First-principles data

Within rev-vdW-DF2, one In atom on free-standing monolayer 1H-TaS2 with two S vacancies, one in each face and as close as they can be (where it lands) is found to have a nearest-neighbor In–S distance of 3.21 Å.

Within r²SCAN+rVV10, an α-In2Se3-type In2S2Se monolayer ordered S-In-S-In-Se upward (the polar form is the one with its fourfold metal below, uniform polarization reversal at fixed lattice, at the transition state) (remark: not checked against measurements) is found to have a min. In-S bond length (In CN 6) of 2.52 Å, a largest In–S interatomic distance for In with 6 neighbours of 3.04 Å, an In-S distance for In with 4 neighbors of 2.42 Å, a min. In-Se bond length (In CN 4) of 2.59 Å and a largest In–Se interatomic distance for In with 4 neighbours of 2.63 Å.